| crystal | symmetry | case | theory | carbon-13 contact hyperfine coupling [MHz] | axial component b of the carbon-13 hyperfine tensor (A∥ = a + 2b) [MHz] | site spin magnetisation (Voronoi-cell integration) [electrons] |
|---|---|---|---|---|---|---|
| β-SiC | - | pair made of antisite C on the Si sublattice and a substitutional O impurity at the C site, 3C polytype, charge +1, spin 1/2, about C3v symmetry, nucleus: C with 4 Si at 1.88 to 1.89 Å, 5.13 Å from the atom with the most spin | PBEsol on HSE06 geometries | 12.7 | 0.16 | 0.003 |
| C | Fd-3m, No. 227 | pair made of a substitutional B impurity and the C self-interstitial, charge 0, spin 1/2, about Cs symmetry, nucleus: C with 4 C at 1.49 to 1.56 Å, 2.13 Å from the atom with the most spin, mean of 2 alike | PBEsol on HSE06 geometries | 44.7 | 4.04 | 0.036 |